First-principles data

trigonal Sn2GeSeTe2 in P3m1, #156, (11-20)-oriented surface, film thickness 6.4 Å by DFT-PBEsol => computed smallest valence-to-conduction band gap at the same k-point 0.539 eV
trigonal W2Ti2C3Si in P-3m1, #164, substitutional Nb on the W site (6-fold site), 25% Nb-doped by WC => DOS near EF (about ±0.4 eV) 0.376 states/eV per atom
rock-salt KF, (001)-oriented surface, film thickness 21.3 Å by DFT-PBEsol => mean distance to the closest neighbouring atom 2.636 Å, height difference between the highest and lowest nuclei in the film 18.56 Å, separation of the closest pair of atoms 2.620 Å
tetragonal ordered Sn0.5Si0.5O2 in P-42_1m, #113, (100)-oriented surface, film thickness 8.9 Å by HSE06@PBE => valence band maximum below the vacuum level 9.00 eV